When a free-standing (011) film of 8 cation layers cut from polar orthorhombic (Pca21) Hf0.5Zr0.5O2 (polar axis c, Hf and Zr in alternate planes, with 3 HCl taken up on each face per 37 Å² cell) is calculated with LDA on r2SCAN+rVV10 geometries (remark: not checked against measurements; includes the effect of the field from its faces' net charge; the bare film is only metastable; it may have no barrier to the lower form; only metastable), the binding energy per adsorbed HCl relative to the pristine film (negative for favorable binding) is -1.749 eV.